First-principles data

Q: What does HSE give for S substituted for the threefold-coordinated N of a dangling bond backed by three Ga, near the interface of Si₃N₄ with the polar faces of GaN (1.0 Å into the GaN from interface 2, the N face, (000-1), of GaN against Si3N4) (remark: one site in one model; a metastable level; the carrier is trapped on other atoms nearby; this method missed its lab check)?
A: The transition level above valence band of GaN (+1/0) is 0.87 eV.

Q: What does HISS give for Si on Ga's site with added H near the interface of Al2O3 on GaN(0001) (0.9 Å into the GaN from interface 1, the Ga face, (0001), of GaN against Al2O3) (remark: one site in one model; a metastable level in HSE06; the passivant doesn't stay bonded at the defect; the same calculation in HSE06 missed its lab check)?
A: The transition level above valence band of GaN (+1/0) is 1.32 eV.

Task: estimate the r²SCAN result for a V_O–H pair near the SiO₂/GaN heterointerface on the polar faces (5.8 Å into the amorphous SiO2 from interface 1, the Ga face, (0001), of GaN against SiO2) (remark: one site in one model; a metastable level in HSE06; the same calculation in HSE06 missed its lab check).
Answer: transition level above valence band of GaN (0/-1) 2.18 eV

Task: estimate the HSE result for a Ga vacancy near the interface of pseudomorphic Al0.25Ga0.75N on GaN(0001) (6.1 Å into the Al0.25Ga0.75N from interface 2, the N face, (000-1), of GaN against Al0.25Ga0.75N, at a site bonded to 4 N) (remark: one site in one model; the defect moves or rebonds away from this site; includes a wider rearrangement of the stack; not converged with the cell's size; this method missed its lab check).
Answer: transition level above valence band of GaN (+3/0) 0.71 eV, transition level below conduction band of GaN (+3/0) 2.50 eV, transition level above valence band of Al0.25Ga0.75N (+3/0) 0.98 eV and transition level below conduction band of Al0.25Ga0.75N (+3/0) 2.74 eV